Computed values

With DFT-r2SCAN, we obtain for Ba2La2Cu13(0001) (R-3m) (slab: large) a DFT-r2SCAN adsorption energy of atomic hydrogen of -0.51 eV, a CH3 adsorption energy using the regularized-restored SCAN (r²SCAN) functional of 0.20 eV and a r²SCAN adsorption energy difference ΔE_H − ΔE_CH3 of -0.72 eV. With DFT-r2SCAN, we obtain for RhBi3(001) (Pnma) (slab: large) a DFT-r2SCAN adsorption energy of atomic hydrogen of 0.21 eV, a CO adsorption energy using the regularized-restored SCAN (r²SCAN) functional of -0.46 eV and a r²SCAN adsorption energy difference ΔE_H − ΔE_CO of 0.66 eV. Calculations on Ir9O(001) (Pmmn) (slab: large) with DFT-r2SCAN yield a DFT-r2SCAN adsorption energy of atomic hydrogen of -1.03 eV, a CH3 adsorption energy using the regularized-restored SCAN (r²SCAN) functional of 0.03 eV and a r²SCAN adsorption energy difference ΔE_H − ΔE_CH3 of -1.06 eV. Calculations on CuAu3Al2(102) (Pmc21) with DFT-r2SCAN yield a DFT-r2SCAN adsorption energy of atomic hydrogen of -0.03 eV, a CO adsorption energy using the regularized-restored SCAN (r²SCAN) functional of -0.73 eV and a r²SCAN adsorption energy difference ΔE_H − ΔE_CO of 0.70 eV.